DFT results

Q: What does r2SCAN ΔSCF on HSE06 geometries give for an added Si atom (bonded to 1 O at 1.70 Å and 1 As at 2.50 Å with an angle of 103°; 0.2 Å into the In0.5Ga0.5As from the interface) at a Ga dangling bond (backed by two As and one O) with Si in place of the Ga (charge 0; 0.2 Å into the In0.5Ga0.5As from the interface) in a stack of Al$_{2}$O$_{3}$-covered, cation-terminated In$_{0.5}$Ga$_{0.5}$As(001) (remark: atoms' shifts narrowly missed their lab check; one small model of the interface; the alloy is an ordered stand-in)?
A: The Si 2p core-level energy below the In$_{0.5}$Ga$_{0.5}$As valence band maximum, with one-point calibration to experiment is 100.29 eV.

Q: What does r2SCAN ΔSCF give for a Si atom (bonded to 3 O at 1.63 to 1.68 Å and 1 N at 1.65 Å; bonded to the added N; 4.6 Å into the amorphous SiO2 from the electrode's outer plane) at N on O's site (4.4 Å into the amorphous SiO2 from the electrode's outer plane) in a stack of sandwich of non-crystalline SiO$_{2}$ between ruthenium (0001) slabs enriched in oxygen by 1.1 atoms per nm² (remark: atoms' shifts narrowly missed their lab check; one small model of the interface; the oxide's binding energies are probably too high)?
A: The Si 2p BE (vs. E$_{F}$, calibrated to one measured line) is 100.92 eV.